Computed values

compound; system; method; remark; result
methylated a-SiO₂ representing SiOCH, with surface densities of 2.8 nm⁻² for Si-CH₃ and 1.4 nm⁻² for OH; "reaction O-H* + Si2Cl6 → O-Si(SiCl3)Cl2* + HCl at a full inhibitor layer of (dimethylamino)trimethylsilane (bound by SiMe3(NMe2) + H* → SiC3H9* + C2H7N; 0.7 per nm²), surface cell area 1.45 nm², p = 10 Pa"; transition-state theory on optB88-vdW//r2SCAN+rVV10; "not checked against measurements; one patch of a glass that a learned potential made; the slab may have a lower form; with estimated vibrations"; "Arrhenius activation energy at 400 °C, relative to the adsorbed state 1.35 eV; log10 of the surface reaction rate constant relative to the adsorbed state, k in s⁻¹, T = 400 °C 1.5; log10 k_r (reverse reaction, k_r in s⁻¹) at 400 °C 1.8; Arrhenius desorption energy E_des of the gaseous product, T = 400 °C 0.27 eV; lg(k_des/s⁻¹) for gaseous product desorption, T = 400 °C 12.4; lg of the reactive collision probability at the surface at 400 °C -11.1"
a-Si₃N₄ with an areal density of 4.3 per nm² for NH₂ and 4.3 per nm² for NH; "reaction N-H* + Ru(EtCp)2 → N-Ru(EtCp)* + EtCpH (Ru(EtCp)2 = bis(ethylcyclopentadienyl)ruthenium) at a full inhibitor layer of pivalic acid (bound by tBuCOOH + NH2* → C5H9O2* + NH3; 3.4 per nm²), less one molecule per cell,, surface cell area 1.16 nm², p = 10 Pa"; transition-state theory on rev-vdW-DF2//r2SCAN+rVV10; "not checked against measurements; a higher saddle may lie on the way; its edge-sharing tetrahedra may be unusually reactive; one patch of a glass that a learned potential made; the slab has a lower form; with estimated vibrations"; "Arrhenius activation energy at 250 °C, relative to the adsorbed state 4.06 eV; log10 of the surface reaction rate constant relative to the adsorbed state, k in s⁻¹, T = 250 °C -26.1; log10 k_r (reverse reaction, k_r in s⁻¹) at 250 °C 8.9; lg of the reactive collision probability at the surface at 250 °C -38.4"